Simulation summary

## CoPtBr6 (#12), spins alternating (010) planes
DFT-LDA results
calculated band gap: 0.00 eV

## Ru4Co5Ni (#187)
MACE-MPA-0 (machine-learned potential) results
elastic modulus C44: 95.80 GPa
polycrystalline Poisson's ratio ν (Hill average): 0.271
longitudinal wave velocity of the polycrystalline aggregate: 6.053 km/s
polycrystalline transverse sound velocity: 3.391 km/s
θD from the mean sound velocity: 486.6 K

## Pb2ZnWO6 (Fm-3m)
HSE results
calculated direct gap Eg,dir: 3.916 eV

## L12 Fe3Pt (#221)
PBEsol+DMFT results
largest lasting magnetic moment of any d shell in the paramagnetic regime: 2.010 μ_B
largest instantaneous d-shell magnetic moment: 2.509 μ_B

## Ru2SiGe (#4)
r²SCAN results
average volume per atom: 13.7 Å³/atom

## Ba2AlGeP (#11)
HSE results
calculated band gap: 0.64 eV

## C13H10N4Se5 (#5)
rVV10 results
ΔHf: 0.11 eV atom⁻¹

## MnRhZn6 (#225)
MS-B86bl results
average DOS within approximately ±0.2 eV of the Fermi level: 0.475 states/eV per atom
DOS spin polarization near EF: -22.81 %
largest local spin magnetic moment μ_spin: 3.050 μ_B